Simulation summary

Task: estimate the DD-r2SCAN result for Au_Si-Li_i in Si-I (net spin 2 μB at charge 0 and 1 μB at charge -1) (remark: the spin is unsure).
Answer: transition level ε(0/−1) measured from the VBM 0.74 eV and transition level ε(0/−1) measured down from the CBM 0.41 eV

Task: estimate the r2SCAN+rVV10 with HSE06 band edges result for interstitial P in BiSbTe3 (P2/m) (an ordered alloy) (remark: an unsure finite-size correction; a lower state may be missing; spin-orbit coupling matters here, and is left out; a charge may not be stable; this method missed its lab check).
Answer: transition level ε(+3/−1) measured from the VBM 0.26 eV and transition level ε(+3/−1) measured down from the CBM 0.35 eV

Task: estimate the DD-r2SCAN result for P_C-Ti_Si in 4H-CSi (No. 186) (on the quasi-cubic site of C and the quasi-cubic site of Si, net spin 0 μB at charge +1 and 1 μB at charge 0).
Answer: transition level ε(+1/0) measured from the VBM 2.47 eV and transition level ε(+1/0) measured down from the CBM 1.03 eV

Task: estimate the HSE06 hybrid DFT result for interstitial Fe in rutile GeO2 (P42/mnm) (remark: a lower state may be missing; less sure for a partly filled d or f shell; a charge may not be stable; the host's gap may be too narrow; this method missed its lab check).
Answer: transition level ε(+4/+3) measured from the VBM 0.02 eV and transition level ε(+4/+3) measured down from the CBM 3.76 eV

Task: estimate the r2SCAN with HSE06 band edges result for Pt on Al's site in InAl3As4 (P-43m) (an ordered alloy) (remark: spin-orbit coupling matters here, and is left out; may be too deep; less sure for a partly filled d or f shell).
Answer: transition level ε(−1/−2) measured from the VBM 1.74 eV and transition level ε(−1/−2) measured down from the CBM 0.41 eV

Q: What does r2SCAN with HSE06 band edges give for the point defect Au_i in ferroelectric LiNbO3 (No. 161) (remark: a lower state may be missing; spin-orbit coupling matters here, and is left out; less sure for a partly filled d or f shell; an unsure finite-size correction; the host's gap is unsure; the guest may have taken a host atom's site)?
A: The transition level ε(+5/+3) measured from the VBM is 1.92 eV and the transition level ε(+5/+3) measured down from the CBM is 3.11 eV.

Task: estimate the HSE06 hybrid DFT result for B on Ga's site next to Ga on As's site in zinc-blende GaAs (F-43m) (in its lowest form at each charge) (remark: the spin is unsure).
Answer: transition level ε(+1/0) measured from the VBM 0.20 eV, pressure dependence of the (+1/0) level above EV, d(ET − EV)/dP -16 meV/GPa and pressure coefficient of the (+1/0) transition level relative to the conduction band, as depth below the CBM 133 meV/GPa

Q: What does r2SCAN meta-GGA give for N on O's site in monoclinic ZrO2 (P21/c) (on the O site with 3 Zr neighbours at a mean 2.09 Å, net spin 1 μB at charge +4 and 0 μB at charge +3, in a metastable form at charge +3) (remark: it has rearranged away from the named sites; one charge is never the lowest (negative U); this method missed its lab check)?
A: The transition level ε(+4/+3) measured from the VBM is 1.03 eV and the transition level ε(+4/+3) measured down from the CBM is 3.13 eV.

Task: estimate the r2SCAN meta-GGA result for Mg_Sc-V_O in cubic O3Sc2 (No. 206) (in its lowest form at each charge) (remark: not checked against measurements).
Answer: transition level ε(0/−1) measured from the VBM 3.91 eV, pressure dependence of the (0/-1) level above EV, d(ET − EV)/dP 5 meV/GPa and pressure coefficient of the (0/-1) transition level relative to the conduction band, as depth below the CBM 3 meV/GPa

Q: What does dielectric-dependent range-separated hybrid r2SCAN give for Cl on Se's site beside Cl on Se's site across the layer in free-standing monolayer 2H-WSe2 (remark: such values missed their lab check)?
A: The transition level ε(+2/+1) measured from the VBM is 0.58 eV, the transition level ε(+2/+1) measured down from the CBM is 1.99 eV, the absolute (+2/+1) transition level (vacuum level = 0) is -5.18 eV, the transition level ε(+1/0) measured from the VBM is 1.16 eV, the transition level ε(+1/0) measured down from the CBM is 1.42 eV and the absolute (+1/0) transition level (vacuum level = 0) is -4.61 eV.

Task: estimate the r2SCAN meta-GGA result for Nb_Hf-S_O in monoclinic HfO2 (No. 14) (in its lowest form at each charge) (remark: its two charges lie on unlike sites or axes; not checked against measurements).
Answer: transition level ε(+1/0) measured from the VBM 3.02 eV, pressure dependence of the (+1/0) level above EV, d(ET − EV)/dP 17 meV/GPa and pressure coefficient of the (+1/0) transition level relative to the conduction band, as depth below the CBM -11 meV/GPa

Task: estimate the r2SCAN+rVV10 with HSE06 band edges result for the point defect Ca_Al in zincblende AlSb (remark: spin-orbit coupling matters here, and is left out; this method missed its lab check).
Answer: transition level ε(0/−1) measured from the VBM 0.39 eV and transition level ε(0/−1) measured down from the CBM 1.37 eV

Task: estimate the r2SCAN meta-GGA result for Al_Si-Mg_Si in alpha-quartz O2Si (No. 154) (in its lowest form at each charge) (remark: the pair may not be bound; its two charges lie on unlike sites or axes; not checked against measurements).
Answer: transition level ε(−1/−2) measured from the VBM 2.30 eV

Q: What does DD-RSH-CAM give for Sn on Mg's site in MgZnO2 (Pmc21) (an ordered alloy) (remark: a charge may not be stable; the host's gap may be too wide)?
A: The transition level ε(+2/+1) measured from the VBM is 4.34 eV, the transition level ε(+2/+1) measured down from the CBM is 1.40 eV, the transition level ε(+1/0) measured from the VBM is 4.39 eV and the transition level ε(+1/0) measured down from the CBM is 1.35 eV.

Q: What does r2SCAN+rVV10 on r2SCAN geometries give for an extra Co atom in amorphous SiOₓ with x = 1.75 (mean over cells' lowest sites) (remark: not checked against measurements; the glass is a bond-switching model)?
A: The transition level ε(+2/+1) measured from the VBM is 0.42 eV, the transition level ε(+1/0) measured from the VBM is 2.28 eV and the transition level ε(0/−1) measured from the VBM is 3.36 eV.

Q: What does HSE06 hybrid DFT give for P_N-Ga_i in hexagonal GaN (net spin 0 μB at charge +3 and 1 μB at charge +2, in a metastable form at charge +2) (remark: one charge is never the lowest (negative U))?
A: The transition level ε(+3/+2) measured from the VBM is 2.24 eV and the transition level ε(+3/+2) measured down from the CBM is 0.97 eV.

Q: What does dielectric-dependent range-separated hybrid r2SCAN give for Ta on W's site in free-standing monolayer WS2 (2H) under 4% biaxial tension (remark: such values missed their lab check)?
A: The transition level ε(0/−1) measured from the VBM is 0.85 eV, the transition level ε(0/−1) measured down from the CBM is 1.06 eV and the absolute (0/-1) transition level (vacuum level = 0) is -5.32 eV.

Q: What does r2SCAN meta-GGA give for an extra Ag atom in porous organosilicate glass (SiCOH) with two methyl groups to three Si (mean over cells' lowest sites) (remark: not checked against measurements; the glass is a bond-switching model; inside a band)?
A: The transition level ε(+2/+1) measured from the VBM is -0.73 eV.

Task: estimate the HSE06 hybrid DFT result for the point defect Pt_B in c-BN (remark: spin-orbit coupling matters here, and is left out; less sure for a partly filled d or f shell; the host's gap may be too narrow).
Answer: transition level ε(+2/+1) measured from the VBM 0.62 eV, transition level ε(+2/+1) measured down from the CBM 5.17 eV, transition level ε(+1/0) measured from the VBM 1.77 eV, transition level ε(+1/0) measured down from the CBM 4.02 eV, transition level ε(0/−1) measured from the VBM 3.56 eV and transition level ε(0/−1) measured down from the CBM 2.23 eV

Q: What does HSE06 hybrid DFT give for the point defect K_i in HfO4Zr (No. 4) (an ordered alloy) (remark: a lower state may be missing; the carriers may be the host's own; the host's gap may be too narrow; this method missed its lab check)?
A: The transition level ε(+1/0) measured from the VBM is 4.70 eV and the transition level ε(+1/0) measured down from the CBM is 1.03 eV.

Q: What does HSE06 hybrid DFT give for Re on Al's site in alpha-Al2O3 (R-3c) (net spin 2 μB at charge +2 and 3 μB at charge +1)?
A: The transition level ε(+2/+1) measured from the VBM is 1.97 eV and the transition level ε(+2/+1) measured down from the CBM is 6.14 eV.

Q: What does r2SCAN+rVV10 on r2SCAN geometries give for an added Mo atom in a-Y2O3 (mean over cells' lowest sites) (remark: not checked against measurements; a learned potential made the glass)?
A: The transition level ε(+6/+5) measured from the VBM is 1.24 eV, the transition level ε(+5/+4) measured from the VBM is 1.30 eV and the transition level ε(+4/+3) measured from the VBM is 2.08 eV.

Q: What does r2SCAN meta-GGA give for H_i-O_i in β-Ga2O3 (net spin 1 μB at charge 0 and 0 μB at charge -1, in a metastable form at charge 0) (remark: one charge is never the lowest (negative U); this method missed its lab check)?
A: The transition level ε(0/−1) measured from the VBM is 0.99 eV and the transition level ε(0/−1) measured down from the CBM is 2.03 eV.

Task: estimate the DD-r2SCAN result for Ge_Al-Hf_Al in 2H-AlN (in its lowest form at each charge) (remark: not checked against measurements).
Answer: transition level ε(−1/−2) measured from the VBM 5.99 eV, pressure dependence of the (-1/-2) level above EV, d(ET − EV)/dP 14 meV/GPa and pressure coefficient of the (-1/-2) transition level relative to the conduction band, as depth below the CBM 30 meV/GPa

Task: estimate the HSE06 hybrid DFT result for Ru on Zn's site in wurtzite ZnO (P63mc) (net spin 4 μB at charge +2 and 5 μB at charge +1, in a metastable form at charge +2).
Answer: transition level ε(+2/+1) measured from the VBM 1.10 eV and transition level ε(+2/+1) measured down from the CBM 1.44 eV

Task: estimate the HSE06 hybrid DFT result for the point defect Ru_Ga in zincblende GaP (No. 216) (in its lowest form at each charge) (remark: the spin is unsure; not checked against measurements).
Answer: transition level ε(0/−1) measured from the VBM 1.37 eV, pressure dependence of the (0/-1) level above EV, d(ET − EV)/dP 5 meV/GPa and pressure coefficient of the (0/-1) transition level relative to the conduction band, as depth below the CBM -26 meV/GPa

Task: estimate the r2SCAN+rVV10 with HSE06 band edges + a hydrogenic model with r2SCAN's band mass result for interstitial Ag in trigonal Te (P3121) (remark: an unsure finite-size correction; a lower state may be missing; spin-orbit coupling matters here, and is left out; less sure for a partly filled d or f shell; this method missed its lab check).
Answer: transition level ε(+1/0) measured from the VBM 0.61 eV and transition level ε(+1/0) measured down from the CBM 0.00 eV

Task: estimate the HSE06 hybrid DFT result for Hf on Si's site next to a vacancy of N in β-Si3N4 (P63/m) (on the N site with 3 Si neighbours at a mean 1.74 Å, net spin 0 μB at charge -1 and 1 μB at charge -2, in a metastable form at charge -1).
Answer: transition level ε(−1/−2) measured from the VBM 4.57 eV and transition level ε(−1/−2) measured down from the CBM 1.20 eV

Task: estimate the HSE06 hybrid DFT result for Br on Se's site in free-standing monolayer InSe (remark: such values missed their lab check).
Answer: transition level ε(+1/−1) measured from the VBM 1.93 eV, transition level ε(+1/−1) measured down from the CBM 0.34 eV and absolute (+1/-1) transition level (vacuum level = 0) -4.51 eV

Task: estimate the G0W0@r2SCAN + r2SCAN relaxation energies result for the point defect Pd_i in Al7N8Sc (No. 8) (an ordered alloy) (remark: a lower state may be missing; not converged with the cell's size; less sure for a partly filled d or f shell; a charge may not be stable; the host's gap may be too narrow; not checked against measurements).
Answer: transition level ε(0/−1) measured from the VBM 5.62 eV and transition level ε(−1/−2) measured from the VBM 5.56 eV

Q: What does G0W0@r2SCAN + r2SCAN relaxation energies give for the point defect Pd_Si in zircon-type HfO4Si (remark: less sure for a partly filled d or f shell; the host's gap may be too narrow; not converged with the cell's size; not checked against measurements)?
A: The transition level ε(+1/0) measured from the VBM is 1.73 eV, the transition level ε(0/−1) measured from the VBM is 2.78 eV, the transition level ε(−1/−2) measured from the VBM is 4.22 eV and the transition level ε(−2/−3) measured from the VBM is 5.47 eV.

Q: What does HSE06 + a hydrogenic model with r2SCAN's band mass give for the point defect Y_Zn in MgSe4Zn3 (No. 215) (an ordered alloy) (remark: the host's gap may be too narrow; this method missed its lab check)?
A: The transition level ε(+1/0) measured from the VBM is 2.61 eV and the transition level ε(+1/0) measured down from the CBM is 0.03 eV.